Computed values

| crystal | system | method | remark | core-level Ir 4f7/2 binding energy (from the Fermi level, calibrated to one measured line) [eV] | core-level Ir 4f7/2 binding-energy shift (relative to the substrate's own line) [eV] |
|---|---|---|---|---|---|
| clean Ir(111) | surface Ir atom (bonded to 9 Ir, and to N and Zr of the adsorbate; 0.2 Å above the adsorbate-free surface's top heavy atom; one of 2 alike) beside reacted ZrCp(NMe2)3 (split into C9H17N2Zr (on Ir) and C2H6N (on Ir)), 0.98 nm⁻² coverage | RPBE ΔSCF on r²SCAN+rVV10 geometries | its lab check passed, but had no case like this; other products may be lower | 60.66 | -0.14 |